| Formula | Space group | System | Theory | Remark | Result | measured |
|---|---|---|---|---|---|---|
| ScAlN2 | No. 141 | (0 0 1) face, 6.3 Å film | PET-MAD-S 1.6 (machine-learned potential) | - | γ_surf 1.68 J/m^2 | - |
| wurtzite zinc monoselenide | No. 186 | (10-10) face, 3.4 Å film | PBEsol | - | γ_surf 0.32 J/m^2 | ZnSe (F-43m): surface energy = 0.6 J/m² ((110) face, fracture energy, fracture experiments) |
| HfZrSe2Te2 | No. 6 | - | PBE+D3(BJ) | - | cell parameter a 6.351 angstrom; cell length b 3.795 angstrom; c-axis lattice parameter 6.571 angstrom; ρ_calc 7.159 g/cm3; nearest-neighbor distance averaged over all atoms 2.734 angstrom; β (conventional cell) 90.01 deg | - |
| Sr2MnO4 | No. 139 | neutral Cu interstitial defect (Cu_i), 28-atom cell | PBE | doubtful: the moment doesn't fit the electron count, so bands are partly filled on this k-mesh | total magnetic moment per cell 0.778 Bohr magnetons; maximum local spin moment 2.609 Bohr magnetons | - |
| CoCu2 | No. 12 | - | PBE | - | D(E) averaged from about 0.2 eV below to about 0.2 eV above EF 0.814 states/eV per atom; spin polarization around the Fermi energy -56.24 %; maximum local spin moment 1.459 Bohr magnetons | - |
| InGa3Al2P6 | No. 146 | neutral Al vacancy defect (VAl) (site 1 of 2), 24-atom cell, from the pure elements | PBEsol | - | defect formation enthalpy ΔHf 4.70 eV | - |
| cadmium orthosilicate | No. 55 | (0 1 0) face, 4.9 Å film | HSE06+D4 | - | theoretical energy gap 1.63 eV | - |
| Sn2GeSe6 | P-31m | sheet, 2 layers | r²SCAN+D3(BJ) | - | theoretical energy gap 0.70 eV | - |